Computed values

## Ni3PtSi4 (space group Pm)
r²SCAN results
mass density: 7.888 g/cc
nearest-neighbor distance averaged over all atoms: 2.300 Å
length of lattice vector a: 5.232 Å
b lattice parameter: 3.406 Å
lattice parameter c: 5.712 Å
angle β between the conventional lattice vectors a and c: 90.21 °